Within PBEsol, As substituting for Se in pyrite-type ZnSe2 (space group Pa-3) (1 in 16) is found to have a substitution energy of 0.79 eV.